Task: estimate the DD-PBE0 on HSE06 geometries result for substitutional palladium on the indium site (Pd_In) in bixbyite In2O3 (charge 0, spin 1/2, on the In site with 6 O at a mean 2.18 Å, about Ci symmetry, nucleus: In with 6 O at 2.12 to 2.23 Å, 3.81 Å from the atom with the most spin, mean of 2 alike).
Answer: indium-115 quadrupole coupling constant eQV_zz/h -120 MHz and net spin within the atom's Voronoi cell 0.001 electrons